bare (110) face of tungsten, reaction Hf(NMe2)4 → C8H23HfN4* + H* (by C-H scission; Hf(NMe2)4 = tetrakis(dimethylamido)hafnium) at a full inhibitor layer of trimethylamine (bound by NMe3 → C3H8N* + ½ H2; 3.4 per nm²), 1.48 nm² cell by r2SCAN+rVV10 (remark: an unconfirmed saddle; the inhibitors move aside, over an unknown barrier) → interatomic distance between the reacting carbon and hydrogen atoms at the transition state 1.62 Å, interatomic distance between the reacting hydrogen and tungsten atoms at the transition state 2.13 Å, interatomic distance between the reacting carbon and tungsten atoms at the transition state 2.70 Å
bare (111) face of copper, reaction HfCp(NMe2)3 → C11H22HfN3* + H* (by C-H scission; HfCp(NMe2)3 = (cyclopentadienyl)tris(dimethylamido)hafnium) at a full inhibitor layer of ethanethiol (bound by EtSH → C2H5S* + ½ H2; 6.1 per nm²), less one molecule per cell,, 1.48 nm² cell by r2SCAN+rVV10 (remark: the inhibitors move aside, over an unknown barrier) → interatomic distance between the reacting carbon and hydrogen atoms at the transition state 1.93 Å, interatomic distance between the reacting hydrogen and copper atoms at the transition state 1.91 Å, interatomic distance between the reacting carbon and copper atoms at the transition state 3.31 Å
clean (001) surface of C54-type TiSi2, reaction Hf(NMe2)4 → C8H23HfN4* + H* (by C-H scission; Hf(NMe2)4 = tetrakis(dimethylamido)hafnium) at a full inhibitor layer of aniline (bound by aniline → C6H6N* + H*; 4.5 per nm²), 1.57 nm² cell by r2SCAN+rVV10 (remark: the inhibitors move aside, over an unknown barrier; the slab has a lower form) → interatomic distance between the reacting carbon and hydrogen atoms at the transition state 1.85 Å, interatomic distance between the reacting hydrogen and titanium atoms at the transition state 1.89 Å, interatomic distance between the reacting carbon and silicon atoms at the transition state 4.10 Å
bare Ru(0001), reaction AlMe3 → C3H8Al* + H* (by C-H scission; AlMe3 = trimethylaluminium) at a full inhibitor layer of butanethiol (bound by BuSH → C4H9S* + ½ H2; 5.7 per nm²), 1.57 nm² cell by r2SCAN+rVV10 (remark: other bonds change too; the inhibitors move aside, over an unknown barrier) → interatomic distance between the reacting carbon and hydrogen atoms at the transition state 1.70 Å, interatomic distance between the reacting hydrogen and ruthenium atoms at the transition state 2.86 Å, interatomic distance between the reacting carbon and ruthenium atoms at the transition state 2.06 Å